[r2SCAN] Cu6AuGe (P-6m2, No. 187): shortest Cu–Cu distance = 2.53 Å, nearest-neighbour bond length d(Cu–Ge) = 2.62 Å, nearest-neighbour bond length d(Cu–Au) = 2.63 Å
[r2SCAN] Zr3Ti3NiSb2 (P-62m): nearest-neighbour bond length d(Ti–Ni) = 2.51 Å, nearest-neighbour bond length d(Zr–Ni) = 2.89 Å, nearest-neighbour bond length d(Ti–Sb) = 2.93 Å
[r2SCAN] MnNiRhSn (F-43m, No. 216): nearest-neighbour bond length d(Mn–Ni) = 2.67 Å, nearest-neighbour bond length d(Mn–Rh) = 2.67 Å, nearest-neighbour bond length d(Ni–Sn) = 2.67 Å
[r2SCAN] V2Pd8Ag (C2/m, No. 12): nearest-neighbour bond length d(V–Pd) = 2.65 Å, nearest-neighbour bond length d(Pd–Ag) = 2.75 Å
[r2SCAN] CsTcF5 (Imma, No. 74): nearest-neighbour bond length d(Tc–F) = 1.91 Å, nearest-neighbour bond length d(Cs–F) = 3.01 Å
[r2SCAN] SrPt2SnGe (P4/nmm, No. 129): nearest-neighbour bond length d(Pt–Ge) = 2.49 Å, nearest-neighbour bond length d(Pt–Sn) = 2.72 Å, nearest-neighbour bond length d(Sr–Pt) = 3.34 Å
[r²SCAN+rVV10] Rb2Sc2PaTe6 (C2/m): nearest-neighbour bond length d(Sc–Te) = 2.95 Å, nearest-neighbour bond length d(Pa–Te) = 3.07 Å, nearest-neighbour bond length d(Rb–Te) = 3.60 Å
[r2SCAN] CaLa2Cu2O7 (I4/mmm, No. 139): nearest-neighbour bond length d(Cu–O) = 1.89 Å, nearest-neighbour bond length d(La–O) = 2.42 Å, nearest-neighbour bond length d(Ca–O) = 2.70 Å